Simulation summary

ωB97M-V//ωB97X-D3(BJ) predicts that the gas-phase ion-pair formation e⁻ + GaMe2(nPr) → GaMe(nPr)⁺ + CH3⁻ + e⁻ (remark: not checked against measurements) has a 0 K thermochemical threshold energy of 8.91 eV.

DFT-r2SCAN gives a Ga atom (bonded to 5 O; to 4 O without the defect; 3.81 Å from the defect) at an O vacancy holding two H (charge +2; as one H on metal and a hydroxyl; the missing O was bonded to 1 In, 1 Ga and 2 Zn; nearest metals Ga at 1.8 Å, Zn at 2.1 Å, In at 2.3 Å, Zn at 2.5 Å and Zn at 3.3 Å) in amorphous InGaZnO4 (cooled at 270 K/ps) (remark: such values missed their lab check; a learned potential made the glass) a ⁷¹Ga quadrupole coupling C_Q (eQV_zz/h) of -11.6 MHz and an asymmetry parameter η of the electric field gradient tensor of 0.27.

RPBE-D3//r²SCAN+rVV10 predicts that MeOH adsorbed on Si(111), with one H on each top Si atom (coverage 0.87 per nm², intact) (remark: not checked against measurements) has an adsorption energy (negative if bound) of -0.17 eV.

PBEsol ΔSCF on r²SCAN+rVV10 geometries gives a C atom (in a molecule with no bond to the surface; bonded to 3 H and C; 0.7 Å below the adsorbate-free surface's top heavy atom; one of 2 alike) of intact adsorbed (3-aminopropyl)triethoxysilane on OH-terminated amorphous SiO2 (4.1 OH nm⁻²) (coverage 0.69 per nm²) (remark: not checked against measurements; one small patch, and a learned potential made the glass; the surface is metastable, as it has a lower form) a core-level C 1s binding-energy shift (relative to C bonded to 3 H and C in gaseous APTES) of -0.10 eV.

PBEsol on rescaled r²SCAN geometries predicts that a pair of hydrogen and oxygen interstitials in Al (Fm-3m) (108-site supercell, 3.43 Å apart, sharing no host neighbours, H beside 4 Al, O beside 4 Al) (remark: not checked against measurements; takes r2SCAN's k-mesh correction, which is too large for this functional) has a pair binding energy (positive when binding is favorable) of 0.015 eV.

DFT-HSE06 predicts that Ti on W's site beside an adatom of H in free-standing monolayer 2H-WSe2 has a charge state with the lowest formation energy at midgap E_F of -1 e, a largest stable q (signed) of 0.00 e and a minimum stable defect charge q_min of -1 e.

rev-vdW-DF2 predicts that cyclo[CH(SiH2)CHCHCHCH]/TiSi(210) (Si termination, b < c < a) has a q_Bader(ads) of -0.55 e, a work-function difference between the surface with and without the adsorbate, one adsorbate per 0.97 nm² of -0.70 eV and a maximum harmonic vibrational wavenumber of the adsorbate of 3129 cm^-1.

RPBE//r²SCAN+rVV10 gives initially bare Cu(110), after adsorbing 1.4 H per nm² (0.72 nm² cell) (remark: r2SCAN+rVV10 missed its lab check on level shifts) a Φ of 4.29 eV and a work-function difference, modified minus unmodified surface of -0.01 eV.